{"formula": "Nb2W3Ta4 intermetallic", "sg": "#164", "xc": "AM05", "DOS within ~0.2 eV of EF [states/eV per atom]": 0.945}
{"formula": "Ca2 Ga1 Ir1 Ru1 Si1", "sg": "#25", "case": "sheared by +6.75% between the [010] and [100] axes", "xc": "PBEsol+DMFT", "maximum long-time d-shell magnetic moment in the paramagnetic phase [μB]": 0.000, "max. d-shell μ_inst [μB]": 1.389, "mass enhancement m*/m": 1.043}
{"formula": "MoAl5", "sg": "R-3c", "xc": "r2SCAN+SOC", "DOS within ~0.4 eV of EF [states/eV per atom]": 0.258}
{"formula": "zirconium tin platinum sulfide ZrSnPtS6", "sg": "#156", "case": "sheared by +1.5% between the [1-100] and [0001] axes", "xc": "r2SCAN+D3(BJ)", "energy relative to the unstrained structure [meV atom⁻¹]": 0.175, "shear stress component [GPa]": 0.171}
{"formula": "In5Cu intermetallic", "sg": "#164", "xc": "r2SCAN+SOC", "volume [Å^3/atom]": 23.6}
{"formula": "Ac1 O6 Sc1 Te1", "sg": "#149", "xc": "DFT-PBEsol", "c13 [GPa]": 85.85, "c33 [GPa]": 150.6, "c44 [GPa]": 57.67, "isotropic Poisson ratio (VRH)": 0.320, "aggregate compressional wave velocity VP [km s⁻¹]": 5.569, "shear sound speed (polycrystalline) [km s⁻¹]": 2.863}
{"formula": "magnesium zinc selenide Mg3ZnSe4", "sg": "#215", "xc": "DFT-PBEsol", "εs": 7.9}
{"formula": "Cd2 O6 P1 Y1", "sg": "#148", "xc": "DFT-HSE06", "computed bandgap [eV]": 3.67}
{"formula": "NiIn2 intermetallic", "sg": "#225", "xc": "PBEsol+DMFT", "maximum long-time d-shell magnetic moment in the paramagnetic phase [μB]": 0.037, "max. d-shell μ_inst [μB]": 0.942, "mass enhancement m*/m": 1.140}
{"formula": "rubidium palladium copper fluoride Rb2PdCuF6", "sg": "#225", "xc": "SevenNet-l3i5 (machine-learned potential)", "volume [Å^3/atom]": 15.3}
{"formula": "yttrium gold silicide Y2Au3Si", "sg": "#166", "xc": "PET-OMat-S (machine-learned potential)", "E_f [eV atom⁻¹]": -0.59}
{"formula": "HfRh2Cu intermetallic", "sg": "#123", "xc": "PET-OMat-S (machine-learned potential)", "shear modulus (VRH average) [GPa]": 71.48, "aggregate Young's modulus Y (VRH) [GPa]": 190.0, "c11 [GPa]": 242.7, "c12 [GPa]": 130.7, "c13 [GPa]": 171.9, "c33 [GPa]": 236.9}